First-principles data

r2SCAN+rVV10 gives tetragonal Fe<sub>2</sub>GdSi<sub>2</sub> in I4/mmm a density of 6.91 g/cm³, an E<sub>compound</sub> − E<sub>competing</sub> phases of -50 meV atom⁻¹, a cohesive energy per atom of 5.32 eV/atom and a total DOS at the Fermi energy of 0.26 per eV per atom.

r²SCAN predicts that monoclinic CoSiTe in P2<sub>1</sub>/c has a density of 6.98 g/cm³, an E<sub>compound</sub> − E<sub>competing</sub> phases of 170 meV atom⁻¹ and a cohesive energy per atom of 4.04 eV/atom.

r²SCAN predicts that tetragonal Cd<sub>3</sub>CuRbS<sub>4</sub> in I-4m2 has a density of 4.51 g/cm³, an E<sub>compound</sub> − E<sub>competing</sub> phases of 190 meV atom⁻¹ and a cohesive energy per atom of 2.84 eV/atom.

GGA-PBE predicts that orthorhombic F<sub>10</sub>I<sub>3</sub>K<sub>3</sub> in Cmmm has a density of 2.44 g/cm³, an E<sub>compound</sub> − E<sub>competing</sub> phases of 29 meV atom⁻¹ and a cohesive energy per atom of 3.04 eV/atom.

r²SCAN gives K2GeF6 in P63mc a density of 3.38 g/cm³, an E<sub>compound</sub> − E<sub>competing</sub> phases of -64 meV atom⁻¹ and a cohesive energy per atom of 4.20 eV/atom. In experiments on K2GeF6 (hexagonal), the density is 3.32 g/cm³.

GGA-PBE predicts that orthorhombic B<sub>2</sub>Rh<sub>2</sub>Sr in Fddd has a density of 6.85 g/cm³, an E<sub>compound</sub> − E<sub>competing</sub> phases of -22 meV atom⁻¹, a cohesive energy per atom of 5.67 eV/atom and a total DOS at the Fermi energy of 0.20 per eV per atom.

r2SCAN+rVV10 gives rhombohedral NS<sub>2</sub>Ta<sub>2</sub> in R-3m a density of 9.45 g/cm³, a cohesive energy per atom of 6.74 eV/atom and a total DOS at the Fermi energy of 0.213 per eV per atom.

r²SCAN gives hexagonal AsPdRh in P-62m a density of 10.59 g/cm³, an E<sub>compound</sub> − E<sub>competing</sub> phases of 9 meV atom⁻¹, a cohesive energy per atom of 4.62 eV/atom and a total DOS at the Fermi energy of 0.24 per eV per atom.

GGA-PBE predicts that La2Al2I in P63/mmc has a density of 5.13 g/cm³, an E<sub>compound</sub> − E<sub>competing</sub> phases of 9 meV atom⁻¹, a cohesive energy per atom of 4.12 eV/atom and a total DOS at the Fermi energy of 0.49 per eV per atom.

r²SCAN gives LaOsIrSi in Cmcm a density of 11.92 g/cm³, a cohesive energy per atom of 6.73 eV/atom and a total DOS at the Fermi energy of 0.47 per eV per atom.

vdW-DF3-opt2 gives trigonal BiITe in P3m1 a density of 6.78 g/cm³ and an E<sub>compound</sub> − E<sub>competing</sub> phases of -32 meV atom⁻¹. Experimentally, it has a density of 6.91 g/cm³ (experimental density).

r2SCAN+U gives orthorhombic NiO<sub>8</sub>RuSr<sub>4</sub> in Cmmm a density of 5.63 g/cm³.

r2SCAN+rVV10 gives Li2ZrN2 in P-3m1 a density of 4.40 g/cm³ and a cohesive energy per atom of 5.12 eV/atom.

r²SCAN predicts that orthorhombic AgSr in Pnma has a density of 5.14 g/cm³, an E<sub>compound</sub> − E<sub>competing</sub> phases of -34 meV atom⁻¹, a cohesive energy per atom of 2.62 eV/atom and a total DOS at the Fermi energy of 0.57 per eV per atom. In the lab, AgSr (orthorhombic, Pnma) shows a density of 5.13 g/cm³ (X-ray diffraction).

r2SCAN+U gives orthorhombic Cl<sub>4</sub>GeV in I2<sub>1</sub>2<sub>1</sub>2<sub>1</sub> a density of 2.79 g/cm³.

r²SCAN predicts that rhombohedral NiO<sub>3</sub>Rh in R3c has a density of 7.10 g/cm³, an E<sub>compound</sub> − E<sub>competing</sub> phases of 24 meV atom⁻¹, a cohesive energy per atom of 4.74 eV/atom and a total DOS at the Fermi energy of 0.20 per eV per atom.